Simulation summary

formula	theory	remark	result
Fm-3m BaO(100) on Fm-3m RbH(100)	r2SCAN+rVV10 with HSE06 band edges	-	valence band offset (BaO relative to RbH) 0.537 eV; conduction band offset (BaO relative to RbH) -0.138 eV
film of fluorite ThO2 (110) on cubic SiGe (110)	r2SCAN+rVV10 with HSE06 band edges	-	valence band offset (ThO2 relative to SiGe) -4.38 eV; conduction band offset (ThO2 relative to SiGe) 0.640 eV
film of monoclinic HgCdO2 (11-1) on triclinic Ca2V2O7 (101), lattice match 3	r2SCAN+rVV10 with HSE06 band edges	-	valence band offset (HgCdO2 relative to Ca2V2O7) 1.11 eV; conduction band offset (HgCdO2 relative to Ca2V2O7) -1.55 eV
film of rhombohedral KYS2 (10-14) on rhombohedral KLuS2 (10-14)	r2SCAN+rVV10 with HSE06 band edges	-	valence band offset (KYS2 relative to KLuS2) -0.143 eV; conduction band offset (KYS2 relative to KLuS2) -0.173 eV
film of monoclinic HfO2 (11-1) on rhombohedral AgInO2 (01-12)	r2SCAN+rVV10 with HSE06 band edges	-	valence band offset (HfO2 relative to AgInO2) -1.09 eV; conduction band offset (HfO2 relative to AgInO2) 2.96 eV
film of cubic SrO (100) on tetragonal Pb2ZrTiO6 (110) [perovskite (100)]	r2SCAN+rVV10 with HSE06 band edges	-	valence band offset (SrO relative to Pb2ZrTiO6) -0.913 eV
film of hexagonal CdSe (11-20) on rhombohedral SbI3 (10-11)	r2SCAN+rVV10 with HSE06 band edges	-	valence band offset (CdSe relative to SbI3) 0.204 eV; conduction band offset (CdSe relative to SbI3) -0.528 eV
Fm-3m LiCl(100) on I-42d CuInSe2(101)	r2SCAN+rVV10 with HSE06 band edges	-	valence band offset (LiCl relative to CuInSe2) -3.05 eV; conduction band offset (LiCl relative to CuInSe2) 4.10 eV
film of trigonal MgBr2 (0001) on rhombohedral NaErS2 (0001)	r2SCAN+rVV10 with HSE06 band edges	4f levels left out	valence band offset (MgBr2 relative to NaErS2) -4.06 eV; conduction band offset (MgBr2 relative to NaErS2) -1.74 eV
film of fluorite CaF2 (111) on cubic BaF2 (111)	r2SCAN+rVV10 with HSE06 band edges	-	valence band offset (CaF2 relative to BaF2) -0.408 eV; conduction band offset (CaF2 relative to BaF2) 0.249 eV
film of cubic Ar (111) on monoclinic Te2O5 (001)	r2SCAN+rVV10 with HSE06 band edges	-	valence band offset (Ar relative to Te2O5) -2.73 eV; conduction band offset (Ar relative to Te2O5) 4.35 eV
film of cubic Li2Te (111) on monoclinic Ga2Se3 (010)	r2SCAN+rVV10 with HSE06 band edges	-	valence band offset (Li2Te relative to Ga2Se3) -0.0379 eV; conduction band offset (Li2Te relative to Ga2Se3) 0.826 eV
film of hexagonal CdS (11-20) on rhombohedral RbLaO2 (0001)	r2SCAN+rVV10 with HSE06 band edges	-	valence band offset (CdS relative to RbLaO2) -1.92 eV; conduction band offset (CdS relative to RbLaO2) -4.48 eV
film of cubic CaO (100) on trigonal La2O2S (0001)	r2SCAN+rVV10 with HSE06 band edges	-	valence band offset (CaO relative to La2O2S) -0.525 eV; conduction band offset (CaO relative to La2O2S) 0.704 eV
P4/nmm WO3(001) on C2/c BiO2(100)	r2SCAN+rVV10 with HSE06 band edges	-	valence band offset (WO3 relative to BiO2) -1.49 eV; conduction band offset (WO3 relative to BiO2) -2.13 eV
film of cubic GaAs (110) on cubic CaO (100)	r2SCAN+rVV10 with HSE06 band edges	-	valence band offset (GaAs relative to CaO) 1.82 eV; conduction band offset (GaAs relative to CaO) -2.19 eV
film of cubic SrF2 (111) on Ruddlesden-Popper Ba2ZrS4 (001)	r2SCAN+rVV10 with HSE06 band edges	-	valence band offset (SrF2 relative to Ba2ZrS4) -4.46 eV; conduction band offset (SrF2 relative to Ba2ZrS4) 3.25 eV
R-3m CuRhO2(01-12) on F-43m SiC(100)	r2SCAN+rVV10 with HSE06 band edges	-	valence band offset (CuRhO2 relative to SiC) -0.146 eV; conduction band offset (CuRhO2 relative to SiC) -0.0791 eV
P63mc PbI2(0001) [4H polytype] on Fd-3m Ge(111)	r2SCAN+rVV10 with HSE06 band edges	-	valence band offset (PbI2 relative to Ge) -2.14 eV; conduction band offset (PbI2 relative to Ge) -0.614 eV
film of cubic NaBr (100) on cubic CuI (110), lattice match 2	r2SCAN+rVV10 with HSE06 band edges	-	valence band offset (NaBr relative to CuI) -2.08 eV; conduction band offset (NaBr relative to CuI) 0.703 eV
film of tetragonal SnO2 (100) on cubic LaAlO3 (110)	r2SCAN+rVV10 with HSE06 band edges	-	valence band offset (SnO2 relative to LaAlO3) -0.0978 eV; conduction band offset (SnO2 relative to LaAlO3) -2.11 eV
film of cubic CaSe (100) on cubic ZnAl2O4 (100)	r2SCAN+rVV10 with HSE06 band edges	-	valence band offset (CaSe relative to ZnAl2O4) 2.69 eV; conduction band offset (CaSe relative to ZnAl2O4) -0.507 eV
film of cubic NaF (100) on ferroelectric orthorhombic HfO2 (100)	r2SCAN+rVV10 with HSE06 band edges	-	valence band offset (NaF relative to HfO2) -2.19 eV; conduction band offset (NaF relative to HfO2) 0.603 eV
film of cubic CsF (100) on rhombohedral Cs2O (10-14), lattice match 2	r2SCAN+rVV10 with HSE06 band edges	-	valence band offset (CsF relative to Cs2O) -3.95 eV; conduction band offset (CsF relative to Cs2O) 1.13 eV